Crystal  Space group  System  Method  Directional harmonic mean hole mass ⟨1/m_h*⟩⁻¹ [mₑ]  Strain-induced change in total energy [meV atom⁻¹]  Mean in-plane stress (negative in compression) [GPa]
Cs2Pb2ClBr5  Fmm2  (010) biaxial strain, ε = -1.6%  GGA-PBEsol  0.227  2.488  -0.666